Calculated properties

At the r²SCAN+rVV10//rev-vdW-DF2 level, the reaction MoCp(CO)2(NO)* → Mo(cyclo[CCHCHCHCH])(CO)2(NO)* + H* on Mo(110) precovered with 11.4 H per nm² (1.75 nm² cell) (remark: the same calculation in rev-vdW-DF2 missed its lab check on clean surfaces' barriers; the barrier may be too high, as the path starts above the reactants' lowest state) shows an energy of the transition state relative to the gas-phase reactant of -3.99 eV and an energy of the transition state less that on the clean surface, both relative to the gas of 0.72 eV.

At the RPBE//rev-vdW-DF2 level, the reaction SiH4* → SiH3* + H* on Si-terminated C49-TiSi2(021) (axes a < c < b) shows an energy of the transition state relative to the gas-phase reactant of 0.45 eV.

At the RPBE//rev-vdW-DF2 level, the elementary step SiBr2Cl2* → SiBr2Cl* + Cl* on Si-terminated MoSi2(10-11) (hexagonal phase) shows an energy of the transition state relative to the gas-phase reactant of 1.29 eV.

At the optB88-vdW//rev-vdW-DF2 level, the reaction RuCp2* → Ru(cyclo[CCHCHCHCH])(Cp)* + H* on Ru(0001) precovered with 1.9 (Cp) per nm² (surface cell area 1.59 nm²) (remark: the same calculation in rev-vdW-DF2 missed its lab check on clean surfaces' barriers; any barrier to entering the layer is left out) shows an energy of the transition state relative to the gas-phase reactant of -0.64 eV.

At the r²SCAN+rVV10//rev-vdW-DF2 level, H atom transfer from adsorbed Si2H6 to the Si-terminated Mo3Si(110) surface, leaving SiH3SiH2* (remark: the same calculation in rev-vdW-DF2 missed its lab check; the barrier may be too low, as DFT didn't follow the whole path) shows an energy of the transition state relative to the gas-phase reactant of -1.46 eV.

At the RPBE//rev-vdW-DF2 level, the reaction Ti(N(CH3)2)4* → Ti(CH3NCH2)(N(CH3)2)3* + H* on Al-terminated Al3Ti(110) (remark: the barrier may be too low, as DFT didn't follow the whole path) shows an energy of the transition state relative to the gas-phase reactant of 2.02 eV.

At the RPBE//rev-vdW-DF2 level, AlF2I* → AlF2* + I* on Al/Ir-terminated IrAl(110) (remark: DFT didn't follow the whole path) shows an energy of the transition state relative to the gas-phase reactant of -1.67 eV.

At the optB88-vdW//rev-vdW-DF2 level, the loss of one I ligand (Al(Me-amd)I2* → Al(Me-amd)I* + I*) on the Al/Sc-terminated Al3Sc(111) slab (Me-amd: N,N'-dimethylacetamidinate) (remark: the same calculation in rev-vdW-DF2 missed its lab check) shows an energy of the transition state relative to the gas-phase reactant of -2.06 eV.

At the RPBE//rev-vdW-DF2 level, the reaction Si(CH3)3(OC(CF3)(CHC(CF3)(O)))* → hfac* + Si(CH3)3* on Cu(111) (hfac: hexafluoroacetylacetonate) shows an energy of the transition state relative to the gas-phase reactant of 3.32 eV.

At the optB88-vdW//rev-vdW-DF2 level, NH3* dissociation into NH2* + H* on the Ir(111) surface at an acac coverage of 3.1 nm⁻² (1.61 nm² cell, acac: acetylacetonate) (remark: the same calculation in rev-vdW-DF2 missed its lab check on clean surfaces' barriers; the layer has a lower arrangement that the search missed; the layer rearranges into a lower form than its reference; the search may have missed a lower arrangement of the layer) shows an energy of the transition state relative to the gas-phase reactant of 0.48 eV.

According to RPBE//rev-vdW-DF2, the reaction Al(C2H5)2(acac)* → Al(C2H5)(acac)* + C2H5* on Al/Rh-terminated RhAl(110) (acac: acetylacetonate) (remark: DFT didn't follow the whole path) has an energy of the transition state relative to the gas-phase reactant of 1.35 eV.

At the RPBE//rev-vdW-DF2 level, the reaction Cu(dmap)2* → Cu(CH3N(CH3)CH2C(CH3)O)(dmap)* + H* on Al-terminated θ-CuAl2(001) precovered with 21.9 Cu per nm² (1.83 nm² cell, dmap: 1-dimethylamino-2-propoxide) (remark: the layer has a lower arrangement that the search missed; the barrier may be far too high, as the path may not begin at the reactant's lowest pose; the surface itself rearranges; the layer rearranges into a lower form than its reference; the layer is metastable) shows an energy of the transition state relative to the gas-phase reactant of -0.60 eV.

At the r²SCAN+rVV10//rev-vdW-DF2 level, the reaction Br2* → 2 Br* on Si-terminated TaSi2(10-12) (remark: the same calculation in rev-vdW-DF2 missed its lab check; the saddle is mainly another motion than the bond's breaking; a reactant or product has no intact minimum) shows an energy of the transition state relative to the gas-phase reactant of -0.79 eV.

At the optB88-vdW//rev-vdW-DF2 level, cyclo[CH(SiH3)CHCHCHCH]_ads → Cp_ads + SiH3_ads on the Si-terminated (011) facet of RhSi (MnP prototype, cell axes b < a < c) (remark: the same calculation in rev-vdW-DF2 missed its lab check; it probably has a faster way to split; only an estimate, as no saddle converged) shows an energy of the transition state relative to the gas-phase reactant of -1.28 eV.

According to optB88-vdW//rev-vdW-DF2, the reaction RhCp(CO)2* → RhCp(CO)* + CO* on Rh(211) (remark: the same calculation in rev-vdW-DF2 missed its lab check; a lower path, on which other bonds change too, may exist; the barrier may be far too high, as the path may not begin at the reactant's lowest pose; it probably has a faster way to split) has an energy of the transition state relative to the gas-phase reactant of -3.92 eV.

At the RPBE//rev-vdW-DF2 level, the reaction Ru(tmm)(CO)3* → Ru(tmm)(CO)2* + CO* on Ru/Si-terminated CsCl-type RuSi(110) (tmm: trimethylenemethane) (remark: the saddle is mainly another motion than the bond's breaking) shows an energy of the transition state relative to the gas-phase reactant of 1.85 eV.

At the r²SCAN+rVV10//rev-vdW-DF2 level, the reaction SiH3OC(CH3)(CHC(CH3)(O))* → acac* + SiH3* on Sc/Si-terminated ScSi(010) (axes c < a < b) (acac: acetylacetonate) (remark: the same calculation in rev-vdW-DF2 missed its lab check; the program warned about an electronic state; it probably has a faster way to split) shows an energy of the transition state relative to the gas-phase reactant of -3.35 eV.

According to RPBE//rev-vdW-DF2, SiClI3* → SiI3* + Cl* on Ni/Si-terminated NiSi(111) (remark: the path may rise further; a lower path, on which other bonds change too, may exist; only an estimate, as no saddle converged) has an energy of the transition state relative to the gas-phase reactant of 0.91 eV.

According to RPBE//rev-vdW-DF2, the reaction Nb(N(CH3)2)5* → Nb(CH3NCH2)(N(CH3)2)4* + H* on Si-terminated NbSi2(10-12) (remark: the top lies below the separated reactants or products) has an energy of the transition state relative to the gas-phase reactant of 0.54 eV.

According to rev-vdW-DF2, the decomposition of adsorbed SiI3N(C(CH3)(NCH3))(CH3) to adsorbed N,N'-dimethylacetamidinate and adsorbed SiI3 over Si-terminated NiSi2(111) (Me-amd: N,N'-dimethylacetamidinate) (remark: this method missed its lab check; only an estimate, as no saddle converged) has an energy of the transition state relative to the gas-phase reactant of -0.66 eV.

At the optB88-vdW//rev-vdW-DF2 level, the reaction SiH3OC(CH3)(CHC(CH3)(O))* → acac* + SiH3* on Si-terminated PtSi(011) (axes b < a < c) (acac: acetylacetonate) (remark: the same calculation in rev-vdW-DF2 missed its lab check; the saddle is mainly another motion than the bond's breaking) shows an energy of the transition state relative to the gas-phase reactant of -1.49 eV.

At the RPBE//rev-vdW-DF2 level, the reaction Si2Cl6* → 2 SiCl3* on Si-terminated CoSi2(111) (remark: only an estimate, as no saddle converged) shows an energy of the transition state relative to the gas-phase reactant of 2.45 eV.

According to RPBE//rev-vdW-DF2, the reaction cyclo[CH2CH2CH2CH2CH2CH2]* → cyclo[CH2CH2CH2CH2CH2CH]* + H* on Si-terminated TiSi(210) (axes b < c < a) has an energy of the transition state relative to the gas-phase reactant of 1.70 eV.

At the RPBE//rev-vdW-DF2 level, the surface reaction SiF3N(CH3)2* → SiF2N(CH3)2* + F* on the Si-terminated IrSi(011) surface (axes b < a < c) (remark: the saddle is mainly another motion than the bond's breaking) shows an energy of the transition state relative to the gas-phase reactant of 0.43 eV.